[r²SCAN] orthorhombic Cu1 V4 (Fmmm), at 12 GPa: calculated band gap = 0.0 eV
[PBEsol0] chalcopyrite cadmium tin phosphide: calculated band gap = 1.7 eV; vs expt.: band gap 1.17 eV (chalcopyrite, 298 K, direct)
[HSE] monoclinic ordered Zn0.8Hg0.2S0.8Te0.2 (Cm): calculated band gap = 1.1 eV
[HSE] monoclinic Cr1 Ir1 Zn4 (C2/m) (remark: not the ground state): calculated band gap = 0.0 eV
[HSE] trigonal Mo2 S2 Se4 Ti1 (P-3m1), on the lattice of Hf2TiS2Se4: calculated band gap = 0.0 eV
[HSE] BaAgAl2 (R-3m): calculated band gap = 0.0 eV
[AM05] tetragonal Co1 Fe1 Ni2 (I4/mmm), +2.4% biaxial strain in the (001) plane, other dimensions held: calculated band gap = 0.0 eV
[HSE] orthorhombic Al1 Y1 Zn1 (Imm2): calculated band gap = 0.0 eV